DFT results

When orthorhombic BaAgAuS2 (Cmme) is calculated with PBEsol, the lowest zone-center optical phonon frequency (negative if imaginary) is 38.13 cm-1.
When orthorhombic Pb3MgSeTe3 (Amm2) is calculated with HSE06, the lowest zone-center optical phonon frequency (negative if imaginary) is 27.62 cm-1.
We ran r²SCAN on trigonal TaCrC (P3m1) (+1.5% biaxial strain in the (11-20) plane, other dimensions held) and found that its lowest zone-center optical phonon frequency (negative if imaginary) is 178.8 cm-1.
When HfAuIn (F-43m) is calculated with PET-OMAD-S (machine-learned potential), the lowest zone-center optical phonon frequency (negative if imaginary) is 139.6 cm-1.
When tetragonal Li2Bi2O2SSe (P4mm) is calculated with r2SCAN+D3(BJ), the lowest zone-center optical phonon frequency (negative if imaginary) is 44.41 cm-1.
When tetragonal AuRhCu2 (P4/mmm) is calculated with HSE06 (remark: doubtful: it relaxed to a cell whose proportions differ from the given one's by over 8%), the lowest zone-center optical phonon frequency (negative if imaginary) is 42.75 cm-1.
When monoclinic K2PbSTe (P21/m) (+3.6% shear strain between [100] and [010]) is calculated with PBEsol, the lowest zone-center optical phonon frequency (negative if imaginary) is 35.26 cm-1, the mean electronic dielectric constant ε_∞ is 5.652 and the direction-averaged n(0) is 2.377.
We ran PET-MAD-S 1.6 (machine-learned potential) on orthorhombic CaSiPAs (I212121) and found that its lowest zone-center optical phonon frequency (negative if imaginary) is 49.70 cm-1.